First-principles data

When CaNi3Zn2 (P6/mmm) (on the lattice of CaNi3Al2) is calculated with r²SCAN, the N(E) within ~0.2 eV of EF is 0.496 states/eV per atom, the largest local magnetic moment (spin contribution) is 0.000 Bohr magnetons, the intraband plasma frequency ωp (isotropic average) is 4.666 eV, the Drude ħω_p (ab-plane component) is 3.110 eV, the bare c-axis plasma frequency ωp,c is 6.779 eV and the bulk resistivity × MFP, directional mean is 12.34 10⁻¹⁶ Ω m².
We ran r2SCAN+SOC on CuAg2Mo2 (I4mm) (at 12 GPa) and found that its N(E) within ~0.2 eV of EF is 0.608 states/eV per atom.
When CuRu5MoW (Amm2) is calculated with HISS+SOC, the N(E) within ~0.2 eV of EF is 0.477 states/eV per atom.
We ran GGA-PBEsol on Pt2B (Fm-3m) and found that its N(E) within ~0.2 eV of EF is 0.241 states/eV per atom, its average Fermi velocity is 11.40 10⁵ m/s, its intraband plasma frequency ωp (isotropic average) is 8.036 eV, its bulk resistivity × MFP, directional mean is 8.768 10⁻¹⁶ Ω m² and its energy relative to the Pnnm phase is 24.68 meV/atom.
When ZnIn (I41/amd) (at the lattice parameters of InSn) is calculated with SOGGA, the N(E) within ~0.2 eV of EF is 0.454 states/eV per atom and the average Fermi velocity is 13.00 10⁵ m/s.
We ran r2SCAN+SOC on AlZrHf2C4 (Pmmm) and found that its N(E) within ~0.2 eV of EF is 0.377 states/eV per atom.
We ran HISS on NiRh2MgC (P4/mmm) (-2.4% (110) biaxial strain, out-of-plane dimension fixed) and found that its N(E) within ~0.2 eV of EF is 0.069 states/eV per atom, its energy relative to the unstrained structure is 23.55 meV/atom and its mean biaxial stress (tension positive) is -13.91 GPa.
We ran r²SCAN on AlZn4 (Cmmm) and found that its N(E) within ~0.2 eV of EF is 0.248 states/eV per atom, its intraband plasma frequency ωp (isotropic average) is 7.000 eV and its bulk resistivity × MFP, directional mean is 11.88 10⁻¹⁶ Ω m².